At the GGA-PBE level, CoNiAl2 in Cmmm (+1% biaxial strain in the (001) plane) shows a density of states within about 0.2 eV of the Fermi level of 0.624 states/eV per atom, an energy relative to the unstrained cell of 1.399 meV/atom and a mean in-plane stress, positive in tension of 2.128 GPa.
At the DFT-LDA level, In<sub>3</sub>Te<sub>4</sub> in #166 (+0.8% biaxial strain in the (0001) plane) shows a density of states within about 0.2 eV of the Fermi level of 0.260 states/eV per atom, an energy relative to the unstrained cell of 1.035 meV/atom and a mean in-plane stress, positive in tension of 0.631 GPa.